Computed values

[r²SCAN] LaCuTeS [#14], evaluated at temperature T = 300 K: 50% quantile of the κ_L-weighted phonon frequency distribution = 37 cm⁻¹, 90% quantile of the κ_L-weighted phonon frequency distribution = 103 cm⁻¹
[r²SCAN] BaSnTeO₆ [#149], evaluated at temperature T = 600 K: 50% quantile of the κ_L-weighted phonon frequency distribution = 62 cm⁻¹, 90% quantile of the κ_L-weighted phonon frequency distribution = 233 cm⁻¹